Simulation summary

a (1 1 0)-oriented WVGe4 surface [P4/mmm] (6.9-Å-thick slab) was studied in HSE06, where its calculated Eg equals 0.00 eV.

Within PBEsol, Zn2Pd2La [Fmmm] is found to have a compression modulus of 100 GPa.

Within optB88-vdW, a Cl dopant on a S site (Cl_S) (next to 2 Mo and 1 V) in VMo2ZrS8 [Pmm2] (on 1 of 16 sublattice sites) (remark: doubtful: it includes the strain energy of another functional's geometry) is found to have a substitution energy E_sub of -0.43 eV.

ordered GaGeTe0.5S0.5 [P2/m] was studied in rev-vdW-DF2, where its crystallographic density Dx equals 4.827 g/cc, its mean NN distance equals 2.453 Å, its lattice parameter a equals 6.796 Å, its length of lattice vector b equals 3.970 Å, its unit cell dimension c equals 11.70 Å and its β (conventional cell) equals 104.3 °.

Within PET-OMat-S (machine-learned potential), ordered Zr0.25Ti0.75CoGe [Pm] is found to have a polycrystalline shear wave velocity of 3.175 km s⁻¹ and a Debye temperature ΘD from the average sound velocity of 434.1 K.

Within PBEsol, a (1 0 0)-oriented Au3BaGe surface [I4mm] (9.5-Å-thick slab) is found to have a surface energy of 0.76 J m⁻².

Within GW (G0W0@PBEsol), ordered In0.25Ga0.75Se0.75S0.25 [Pm] is found to have a calculated Eg of 1.72 eV.

Within r²SCAN, the (0001) surface of Fr3As [P63/mmc] (22.7 Å film) is found to have a mean NN distance of 3.797 Å, a film thickness t from the outermost nuclear positions of 21.39 Å and a shortest interatomic distance of 3.748 Å.

Within LDA, neutral antisite Sc on the Al sublattice (ScAl) (12-fold site) in Al5FeSc [P4/mmm] (periodic cell with 28 atoms) (remark: doubtful: the average over energy may be far from the value at the Fermi level itself, and can even change the other way) is found to have a density of electronic states g(E) within roughly 0.4 eV on either side of the Fermi level of 0.515 states/eV per atom.

In4AlGa11As12Sb4 [P3m1] was studied in r²SCAN, where its lattice parameter a equals 8.323 Å and its unit cell dimension c equals 13.75 Å.

Within r²SCAN, neutral antisite Al on the As sublattice (AlAs) (site 1 of 7) in ordered In0.125Al0.875As0.875Sb0.125 [Cm] (periodic cell with 48 atoms) is found to have an avg. 1NN radial relaxation around the defect (+ outward, − inward) of 0.101 Å and a displacement d_max of the most displaced host atom of 0.130 Å.

Within r2SCAN+D3(BJ), a Na dopant on a Cu site (NaCu) in Cu2MgO3 [Pmmn] (12.5% Na substitution) is found to have a density of electronic states g(E) within roughly 0.4 eV on either side of the Fermi level of 0.345 states/eV per atom.